* CaCuAs (P31m), Cd substituting for Cu, 1 in 9: DFT-LDA calculated energy gap between occupied and unoccupied states 0.000 eV